First-principles data

hybrid DFT (HSE06) predicts that LiCuTe (space group P4/nmm) has a calculated band gap of 2.3 eV.

r²SCAN+rVV10 gives the (101) surface of AcBi3S6 (space group P21/m) an E_surf of 0.4 J m-2.

DFT (r2SCAN) gives MnFe3 (space group P4/mmm) a ΔE_f of 0.1 eV/atom.

DFT (r2SCAN) gives a MAB phase Mn2AlB2(061) slab (space group Cmmm) a work function of 4.4 eV.

DFT (r2SCAN) predicts that a HfNb6Mo2(40-1) slab (space group C2/m) has a work function of 3.8 eV.

DFT (r2SCAN) predicts that Sc2Fe3Ga4 (space group Cmc21) has a net spin moment of 0.0 μB per atom.

DFT (r2SCAN) predicts that the (10-11) surface of Zr5Ga2C3 (space group R-3m) has an E_surf of 2.0 J m-2.

PBEsol+DMFT at 600 K, paramagnetic gives double perovskite Ca2FeWO6 a maximum instantaneous local moment along a single axis (DMFT) of 3.85 μB, a largest long-time local moment (z component, paramagnetic DMFT) of 3.82 μB and a DMFT band gap in the paramagnetic phase of 1.4 eV.

DFT (r2SCAN) predicts that Ta3W2 (space group I4/mmm) has a density of 17.73 g cm⁻³, an E_compound − E_competing phases of 5 meV atom⁻¹, a cohesive energy E_c of 8.05 eV/atom and a DOS at the Fermi level of 0.86 per eV per atom.

PBEsol against the same mixture relaxed again predicts that Al2CS (space group I-42d) (compare: mixture) has an E(compound) − E(competing-phase mixture) in PBEsol of -22 meV atom⁻¹.

DFT (r2SCAN) gives inverse Heusler Mn2RuSi (space group F-43m) a mean atomic volume of 12 Å³/atom.

DFT (r2SCAN) gives a NiAs-type CrSe(20-23) slab a work function of 4.2 eV.

r²SCAN+DMFT at 600 K with a fixed double counting predicts that cubic Laves phase YCo2 (space group Fd-3m) has a proportion of states on the magnetic ions at the poorer edge of the DMFT band gap, defined as 0 if the gap is absent or set by a broad band of 0.00 %.

diffusion Monte Carlo on cohesion (with LDA's fixed nodes, against r²SCAN) gives brizziite (NaSbO3) a DMC correction to the cohesive energy of 0.07 eV/atom.

UppASD on a fit to orders in HSE06 gives SrFeSbO5 (space group C2/c) a Néel point adopted for the spin-dynamics calculation of 58 K.

DFT (r2SCAN) predicts that Li2Ca4Si4O13 (space group P-1) has a net spin moment of 0.0 μB per atom.

PBEsol+DMFT at 600 K with a fixed double counting gives Fe5Ir (space group Cmmm) a proportion of states on the magnetic ions at the poorer edge of the DMFT band gap, defined as 0 if the gap is absent or set by a broad band of 0.00 % and a mean persistent Fe moment (DMFT) of 2.14 μB.

DFT (r2SCAN) predicts that a GeMoO4(001) slab (space group C2/m) has an E_surf of 0.9 J m-2.

DFT (r2SCAN) predicts that Ti2SnC MAX phase has a ΔE_f of -0.8 eV/atom.

r²SCAN+rVV10 predicts that Mg2SnSiN4 (space group I-42m) has a modulus of rigidity (G) of 86 GPa and a tensile modulus of 220 GPa.

DFT (r2SCAN) predicts that Co4Al5Si (space group C2/m) has a mean atomic volume of 13 Å³/atom.

r²SCAN+rVV10 gives a CdSnSbP(013) slab (space group I2_12_12_1) an E_surf of 0.6 J m-2.

DFT (r2SCAN) predicts that Ni3P (space group Pm-3m) (remark: the magnetic order is undecided) has a maximum atomic magnetic moment μ_max of 0.43 μB, a magnetization of 0.36 T, a magnitude of the spin polarization at the Fermi level of 29 % and an energetic preference for ferromagnetism over the lowest-lying alternative ordering of 4 meV per magnetic atom.

diffusion Monte Carlo on cohesion (with LDA's fixed nodes, against r²SCAN+rVV10) predicts that Ba2S3 (space group I4_1md) has a DMC correction to the cohesive energy of -0.33 eV/atom.